Sn5As4P [#139]; BEEF-vdW (remark: doubtful: it includes the strain energy of another functional's geometry); E_f: 0.01 eV atom⁻¹
K6O2Se (11-20) [#162], slab thickness = 6.9 Å; hybrid DFT (HSE06); surface formation energy: 0.23 J m-2